Simulation summary

With r2SCAN+U, we obtain for TlCu3O6 (space group Cmmm) a largest altermagnetic band splitting of 0.38 eV, a mean altermagnetic band splitting of 0.059 eV and an altermagnetic (AM) stabilisation energy ΔE = min(E_non-AM) − min(E_AM) of 14.5 meV per magnetic atom.

Calculations on Fe2TiO5 (space group Cc) with r2SCAN+U yield a largest altermagnetic band splitting of 0.20 eV, a mean altermagnetic band splitting of 0.053 eV and an altermagnetic (AM) stabilisation energy ΔE = min(E_non-AM) − min(E_AM) of 32.0 meV per magnetic atom.

Calculations on V3Si2O8 (space group C2) with r2SCAN+U yield a largest altermagnetic band splitting of 0.14 eV, a mean altermagnetic band splitting of 0.024 eV and an altermagnetic (AM) stabilisation energy ΔE = min(E_non-AM) − min(E_AM) of 4.8 meV per magnetic atom.

With r²SCAN, we obtain for Mn2TeSe (space group P-6m2) a largest altermagnetic band splitting of 1.18 eV, a mean altermagnetic band splitting of 0.240 eV and an altermagnetic (AM) stabilisation energy ΔE = min(E_non-AM) − min(E_AM) of 44.6 meV per magnetic atom.

Calculations on langbeinite-type Cs2Ni2Mo3O12 with r2SCAN+U yield a largest altermagnetic band splitting of 0.03 eV, a mean altermagnetic band splitting of 0.005 eV and an altermagnetic (AM) stabilisation energy ΔE = min(E_non-AM) − min(E_AM) of 0.0 meV per magnetic atom.

With r²SCAN, we obtain for YMn2GaZr2N6 (space group Cm) a largest altermagnetic band splitting of 0.24 eV, a mean altermagnetic band splitting of 0.045 eV and an altermagnetic (AM) stabilisation energy ΔE = min(E_non-AM) − min(E_AM) of 13.7 meV per magnetic atom.

Calculations on Cu2O(SeO4) (space group C2/c) with r2SCAN+U yield a largest altermagnetic band splitting of 0.37 eV, a mean altermagnetic band splitting of 0.074 eV and an altermagnetic (AM) stabilisation energy ΔE = min(E_non-AM) − min(E_AM) of 1.5 meV per magnetic atom.

With r²SCAN, we obtain for Cu2Mn3Se4 (space group Pna21) a largest altermagnetic band splitting of 0.14 eV, a mean altermagnetic band splitting of 0.018 eV and an altermagnetic (AM) stabilisation energy ΔE = min(E_non-AM) − min(E_AM) of 11.5 meV per magnetic atom.